Formula  System  Theory  Remark  Initial-state O 1s core-level binding energy shift relative to the O average in the defect-free film [eV]  Initial-state O 1s core-level binding energy shift relative to the same atom in the defect-free structure [eV]
amorphous InGaZnO4  O atom (bonded to 3 In and 1 Zn; 2.67 Å from the defect) at interstitial H (charge +1; as a hydroxyl; nearest metals Zn at 2.2 Å, In at 2.5 Å, In at 2.6 Å, Ga at 2.6 Å and In at 2.7 Å)  r2SCAN  not checked against measurements; a learned potential made the glass; without the cell's charged background, about 0.2 eV higher per unit of positive charge; with the core hole its sign may differ  0.23  0.12